DFT results

| Crystal | Space group | Functional | Fe5Ir7–Co5Ir7 mixing energy (Cmmm endmembers as reference) [meV atom⁻¹] | Voigt-Reuss-Hill Poisson ratio ν_VRH | vL (polycrystal) [km/s] | Polycrystalline transverse sound velocity [km/s] | Debye temperature (elastic) [K] |
|---|---|---|---|---|---|---|---|
| Ir7Co4Fe | P2/m, no. 10 | PBEsol | -4.808 | 0.249 | 5.476 | 3.164 | 449.6 |